Relaxed structures from a DFT study of Al on Ti's site next to interstitial H in TiO2 (P42/mnm)

They can include metastable forms, forms that only their symmetry keeps from distorting, and reference structures, such as a clean host or a free molecule. Many lattices were held, and may come from another functional. Learned potentials proposed many of the starting structures, and made any amorphous part.

A supercell with the defect (1 Al, 1 H, 96 O and 47 Ti atoms), relaxed in r2SCAN:
145
Lattice="0 9.1924 8.8595 9.1924 0 -8.8595 0 9.1924 -8.8595" pbc="T T T"
O 7.796 7.795 -14.765
Ti 9.159 9.198 -14.789
O 8.292 10.09 -13.299
Ti 9.172 4.614 -11.821
O 7.794 7.794 -11.823
Ti 4.565 9.182 -11.81
O 5.975 10.588 -11.813
O 7.788 12.378 -11.807
Ti 9.154 13.756 -11.811
O 8.291 5.504 -10.339
Ti 6.917 6.941 -10.346
O 5.497 8.3 -10.339
H 1.795 9.003 -10.275
O 3.637 10.052 -10.333
O 8.285 10.086 -10.343
Ti 6.855 11.435 -10.337
O 5.494 12.888 -10.337
O 8.292 14.674 -10.335
O 7.794 3.199 -8.863
Ti 9.163 4.609 -8.85
O 6.002 5.994 -8.865
O 3.208 7.761 -8.872
O 7.796 7.795 -8.856
Ti 4.564 9.164 -8.857
O 5.975 10.586 -8.862
O 3.194 12.383 -8.853
O 7.786 12.376 -8.865
Ti 9.155 13.74 -8.859
Ti 4.64 13.787 -8.865
O 6.013 15.2 -8.863
O 7.85 17.003 -8.871
Al 9.16 0.025 -8.837
Ti 4.675 4.552 -8.821
O 8.296 0.892 -7.417
Ti 6.959 2.262 -7.379
O 5.504 3.692 -7.364
O 3.704 5.481 -7.393
O 8.292 5.498 -7.377
Ti 6.887 6.892 -7.387
Ti 2.229 6.986 -7.393
O 0.889 8.321 -7.425
O 5.494 8.291 -7.382
O 3.682 10.074 -7.385
O 8.29 10.088 -7.391
Ti 2.24 11.43 -7.424
Ti 6.887 11.49 -7.373
O 5.491 12.894 -7.385
O 8.297 14.68 -7.386
Ti 6.922 16.088 -7.392
Ti 9.191 9.158 -5.954
O 5.998 1.393 -5.904
O 3.192 3.19 -5.898
O 7.798 3.192 -5.902
Ti 4.522 4.613 -5.936
O 1.396 6.001 -5.911
O 5.998 5.996 -5.899
O 3.195 7.796 -5.913
O 7.795 7.793 -5.903
Ti 4.61 9.199 -5.903
O 1.389 10.592 -5.904
O 5.99 10.596 -5.906
O 3.193 12.39 -5.91
O 7.79 12.39 -5.914
Ti 4.515 13.797 -5.914
O 5.998 15.193 -5.921
O 8.281 10.108 -4.451
Ti 6.866 2.341 -4.44
O 5.494 3.701 -4.424
O 3.694 5.504 -4.426
O 8.29 5.486 -4.427
Ti 2.308 6.919 -4.428
Ti 6.875 6.853 -4.435
O 0.901 8.3 -4.447
O 5.501 8.291 -4.429
O 3.7 10.088 -4.432
Ti 2.306 11.486 -4.446
Ti 6.878 11.556 -4.434
O 0.902 12.89 -4.425
O 5.498 12.898 -4.442
O 3.696 14.689 -4.424
O 8.288 14.684 -4.437
Ti 6.863 16.064 -4.448
O 5.484 17.478 -4.426
O 3.195 3.2 -2.955
Ti 4.616 4.616 -2.961
O 1.395 6.002 -2.961
O 3.199 7.794 -2.952
Ti 0.011 9.203 -2.991
Ti 4.605 9.188 -2.952
Ti 9.083 9.285 -3.011
O 1.403 10.591 -2.954
O 6.006 10.586 -2.963
O 3.209 12.385 -2.961
O 7.802 12.383 -2.953
Ti 4.64 13.773 -2.957
O 5.996 15.186 -2.951
O 6.001 6.005 -2.947
O 7.836 7.794 -2.941
O 1.38 15.192 -2.948
O 3.188 16.969 -2.93
Ti 2.29 2.388 -1.472
O 0.897 3.722 -1.477
O 3.696 5.493 -1.474
Ti 2.29 6.87 -1.475
Ti 6.955 6.944 -1.452
O 0.897 8.292 -1.484
O 5.51 8.3 -1.476
O 3.706 10.09 -1.48
Ti 6.917 11.422 -1.466
Ti 2.326 11.51 -1.489
O 0.906 12.887 -1.478
O 5.511 12.877 -1.485
O 3.709 14.644 -1.475
Ti 2.333 15.886 -1.465
O 8.297 10.063 -1.437
O 1.021 17.596 -1.405
O 1.359 1.4 -0.008
O 1.395 6 0.005
O 3.197 7.794 -0.002
Ti 0.016 9.21 -0.038
Ti 4.593 9.185 0
O 1.403 10.588 -0.006
O 5.993 10.594 0.005
O 3.208 12.376 0.002
O 1.385 15.179 0.002
O 0.892 3.701 1.475
O 3.696 5.503 1.466
Ti 2.309 6.899 1.477
O 0.903 8.294 1.469
O 5.502 8.295 1.474
O 3.698 10.085 1.479
Ti 2.303 11.477 1.47
O 0.9 12.882 1.474
Ti 0.042 4.606 2.957
O 1.397 6.002 2.958
O 3.193 7.796 2.957
Ti 4.62 9.196 2.951
O 1.393 10.589 2.951
Ti 0.041 13.802 2.95
Ti 2.282 6.955 4.45
O 0.89 8.315 4.441
O 3.685 10.081 4.431
Ti 2.277 11.463 4.435
O 0.895 12.891 4.43
O 1.38 10.597 5.918
